Calculated properties

Within r2SCAN+U shifted to the HSE06 gap, Rh2CoGeO6 (R3) is found to have a static index of refraction (electronic only) of 2.55, an electronic dielectric constant of 6.52, a refractive index at 589 nm of 2.73, a long-wavelength refractive-index anisotropy of 0.054, a birefringence Δn at 589 nm of 0.082 and a Vd of 10. Within r2SCAN shifted to the HSE06 gap, Al2BaO4 (P2_12_12_1) is found to have a static index of refraction (electronic only) of 1.66, an electronic dielectric constant of 2.76, a refractive index at 589 nm of 1.68, a long-wavelength refractive-index anisotropy of 0.002, a birefringence Δn at 589 nm of 0.003 and a Vd of 58. As measured, Al2BaO4 (P63) has a refractive index of 1.683 (at 589 nm). Cu3Ga3Te4Se2 (C2) was studied in r2SCAN+rVV10 shifted to the HSE06 gap, where its static index of refraction (electronic only) equals 3.10, its electronic dielectric constant equals 9.62, its refractive index at 589 nm equals 3.72, its long-wavelength refractive-index anisotropy equals 0.037, its birefringence Δn at 589 nm equals 0.090 and its photon energy at which the direct absorption coefficient reaches 1 μm⁻¹ equals 1.37 eV. Hg4CsI (F-43m) was studied in r2SCAN shifted to the HSE06 gap, where its static index of refraction (electronic only) equals 2.97, its electronic dielectric constant equals 8.81, its refractive index at 589 nm equals 3.89, its photon energy at which the direct absorption coefficient reaches 1 μm⁻¹ equals 1.19 eV, its calculated blueshift of the absorption onset from the bandgap equals 0.30 eV and its photon energy at which the direct absorption coefficient reaches 10 μm⁻¹ equals 2.11 eV. Within r2SCAN shifted to the HSE06 gap, IrAgF6 (C2/m) is found to have a static index of refraction (electronic only) of 2.17, an electronic dielectric constant of 4.72, a long-wavelength refractive-index anisotropy of 0.340, a birefringence Δn at 589 nm of 1.795, a photon energy at which the direct absorption coefficient reaches 1 μm⁻¹ of 1.51 eV and a calculated blueshift of the absorption onset from the bandgap of 0.05 eV. Within r2SCAN shifted to the HSE06 gap, Hg2CuCs3F9 (C2/m) is found to have a static index of refraction (electronic only) of 1.66, an electronic dielectric constant of 2.76, a refractive index at 589 nm of 1.69, a long-wavelength refractive-index anisotropy of 0.014, a birefringence Δn at 589 nm of 0.018 and a Vd of 31. AlCaH5 (P2_1/c) was studied in r2SCAN shifted to the HSE06 gap, where its static index of refraction (electronic only) equals 1.97, its electronic dielectric constant equals 3.87, its refractive index at 589 nm equals 2.03, its long-wavelength refractive-index anisotropy equals 0.044, its birefringence Δn at 589 nm equals 0.047 and its Vd equals 22. Within r2SCAN+rVV10 shifted to the HSE06 gap, AgBaAsTe3 (P2_1/m) is found to have a static index of refraction (electronic only) of 3.73, an electronic dielectric constant of 13.9, a refractive index at 589 nm of 5.12, a long-wavelength refractive-index anisotropy of 0.481, a birefringence Δn at 589 nm of 1.017 and a photon energy at which the direct absorption coefficient reaches 1 μm⁻¹ of 1.43 eV.